First-principles data

When a surface Cu atom (bonded to 9 Cu, and to C of the adsorbate; 0.1 Å above the adsorbate-free surface's top heavy atom; one of 2 alike) beside intact adsorbed CoCp(CO)2 on bare Cu(111) surface (adsorbed at an areal density of 1.14/nm²) is calculated with RPBE ΔSCF on r2SCAN+rVV10 geometries (remark: its lab check passed, but had no case like this), the binding energy E$_b$ of the copper 2p3/2 level with respect to the Fermi energy after calibration to one experimental line is 933.13 eV and the Cu 2p3/2 binding energy shift relative to the substrate peak is 0.32 eV.